compound, symmetry, functional, remark, result, lab value
CsH2PO4, P21/m, DFT-r2SCAN, -, compression modulus 24 GPa, -
Ce₃Pd₃Bi₄, I-43d, vdW-DF2, -, volume 28.9 Å³ per atom, -
TaPt₃, P2₁/m, PBE+D3, -, heat of formation -0.73 eV per atom, -
α-Sm, -, vdW-DF3-opt2, 4f moments left out, spin contribution to the Sm magnetic moment 0.00 Bohr magnetons, "ordered moment = 0.1 μB (rhombohedral, for Sm)"